DFT results

* Ag1 S2 Sc1 (No. 164): BEEF-vdW elastic constant C13 39.60 GPa, elastic constant C33 105.4 GPa, elastic constant C44 2.46 GPa, νH 0.406, speed of sound (longitudinal, polycrystalline) 4.260 km s⁻¹, transverse acoustic velocity vT in polycrystalline form 1.695 km s⁻¹